First-principles data

a single Al adatom on Au(100)
functional: r²SCAN+rVV10
remark: this method missed its lab check on barriers; a lower route may have been missed
barrier for exchange with a surface atom: 0.113 eV

isolated Ta adatom on Al(100)
functional: PBEsol
remark: the same calculation in r2SCAN+rVV10 missed its lab check on barriers; the adatom is metastable, as it's lower once it enters or rearranges the surface
barrier for exchange with a surface atom: 0.099 eV

a single W adatom on Ru(0001) with Pb in a quarter of its top layer
functional: PBEsol
remark: not checked against measurements; a lower route may have been missed; a lower site may have been missed; the adatom is metastable, as it's lower once it enters or rearranges the surface; it may sink or react before it hops; the added element's arrangement is assumed
barrier for exchange with a surface atom: 1.780 eV